1. conversion of adsorbed (CH₃)₂NNH₂ to adsorbed CH₃N(CH₂)NH₂ plus adsorbed hydrogen on Ru(0001) covered beforehand by 1.3 DMPD per nm², 1.59 nm² cell, dmpd: 2,4-dimethylpentadienyl: optB88-vdW//rev-vdW-DF2 (remark: the same calculation in rev-vdW-DF2 missed its lab check on clean surfaces' barriers; any barrier to entering the layer is left out) energy of the activated complex relative to the reactant in the gas phase -0.82 eV